{"formula": "rhombohedral Cs3Sb2Cl9", "sg": "R3m, no. 160", "xc": "r²SCAN+rVV10", "magnetization M [μ_B/atom]": 0.00}
{"formula": "cubic In3Lu", "sg": "Pm-3m, no. 221", "case": "(100) slab", "xc": "PBE", "γ_surf [J m-2]": 0.75}
{"formula": "cubic La3Sb", "sg": "Pm-3m, no. 221", "case": "(100) slab", "xc": "PBE", "γ_surf [J m-2]": 0.73}
{"formula": "tetragonal LaPbOSe2", "sg": "P4/nmm, no. 129", "xc": "a learned potential, which relaxed it where DFT didn't", "average atomic volume at the MLIP-relaxed geometry [A^3/atom]": 24.42, "formation energy of the structure optimised solely with a machine-learnt potential [eV/atom]": -1.823, "MLIP hull distance at the MLIP-optimized geometry [meV/atom]": 124}
{"formula": "monoclinic CsRb3Zn2O5", "sg": "Cm, no. 8", "xc": "r2SCAN", "mass per unit volume [g/cm³]": 4.56, "E_coh per atom [eV/atom]": 3.14}
{"formula": "ZnO, doped with 10^15 cm⁻³ Li, grown at 850 °C with anion share 0.9 and 10^0 bar of hydrogen, annealed at 850 °C", "xc": "HSE (33% exact exchange) with charged-cell correction", "remark": "hydrogen from H2 or its compound with the anion, whichever gives it the lower chemical potential", "acceptor transition level relative to the VBM [eV]": 0.499}
{"formula": "tetragonal Co2CeSi2", "sg": "I4/mmm, no. 139", "case": "(001) slab", "xc": "r2SCAN", "γ_surf [J m-2]": 1.61}
{"formula": "K2PdAs2", "sg": "Cmcm", "case": "interstitial H", "xc": "the study of a defect (r²SCAN+rVV10, against HSE06's band edges)", "energy of formation of the defect with the Fermi energy at the gap centre, in the growth limit that favours it [eV]": 1.38}
{"formula": "TbNi2Si2", "sg": "I4/mmm", "xc": "r2SCAN", "mass per unit volume [g/cm³]": 7.45, "energy relative to competing phases [meV/atom]": -58, "D(EF) [per eV per atom]": 0.59}
{"formula": "40 nm of Si with 4×10²⁰ cm⁻³ P on 2×10¹⁸ cm⁻³ B, after 0.001 s at 1200 °C", "xc": "PBEsol", "R_□ [Ω/sq]": 129, "surface active concentration C_act [10¹⁹ cm⁻³]": 32.5}
{"formula": "pyrochlore Pt2Y2O7", "xc": "r2SCAN", "magnetization M [μ_B/atom]": 0.00}
{"formula": "hexagonal BaAs4O6S", "sg": "P6/mmm, no. 191", "xc": "optB86b-vdW", "calculated bandgap energy [eV]": 1.38}